TaVGe [Imma, #74]
functional: DFT-PBEsol
min. optical phonon freq. at Γ (imag. as negative): 98.53 cm^-1

inverse perovskite Ca$_3$SnO, uniaxial strain ∥ [111]: -4.5%
functional: DFT-r2SCAN
min. optical phonon freq. at Γ (imag. as negative): 108.6 cm^-1

InB3Sb2As2 [Amm2]
functional: DFT-PBEsol
min. optical phonon freq. at Γ (imag. as negative): 30.27 cm^-1

CsRbLa$_2$O$_4$ [P$\bar{6}$m2, #187]
functional: DFT-PBEsol
min. optical phonon freq. at Γ (imag. as negative): 34.76 cm^-1
average high-frequency dielectric constant: 4.052
directionally averaged long-wavelength refractive index: 2.013
birefringence Δn (n$_e$ − n$_o$): -0.122

1T-NbTe$_2$, uniaxial ε_[11$\bar{2}$0] = +2.25%, ε$_⊥$ = 0
functional: r²SCAN+D3(BJ)
min. optical phonon freq. at Γ (imag. as negative): 110.8 cm^-1

W [P6/mmm, #191]
functional: AM05
min. optical phonon freq. at Γ (imag. as negative): -213.9 cm^-1

CsBaF3 [R3c]
functional: DFT-HSE06
min. optical phonon freq. at Γ (imag. as negative): 46.23 cm^-1

Sr$_2$Sc [I4/mmm, #139]
functional: DFT (LDA)
min. optical phonon freq. at Γ (imag. as negative): 89.55 cm^-1